First-principles data

formula; space group; functional; rms electron velocity at the Fermi level [10⁵ m/s]; ħω_p,a [eV]; ħω_p,b [eV]; plasma frequency along the c axis [eV]
rhodium aluminide; No. 62; r2SCAN meta-GGA; 6.45; 4.63; 5.90; 4.97